a short-circuited Mo(110)/Hf0.5Zr0.5O2(001)/Mo(110) capacitor with a polar Pca2_1 film (8 cation planes thick, ordered alloy, bcc Mo strained to fit the film, abrupt single-domain model, polarization counted from cubic fluorite, with Mg in place of all the outermost cations and 1 O removed for each outermost cation at its top interface) was studied in PBEsol with a finer k-mesh on r2SCAN+rVV10 geometries (remark: not checked against measurements), where its energy difference between the two polarisation directions (upward minus downward) equals -0.24 J/m2.